Calculated properties

Q: What does VASP (PBE) give for the GaIn3P4/Si heterojunction with cation–Si interface bonds and +0% strain in the Si (remark: positive if it keeps its carrier in the second material)?
A: The valence-band lineup is 0.355 eV and the conduction band offset (CBO) is -0.158 eV.

Task: estimate the DFT code (r²SCAN) result for the Au contact to GaAs(110) through H-capped 2-atomic-layer Si.
Answer: n-type barrier height φBn 0.771 eV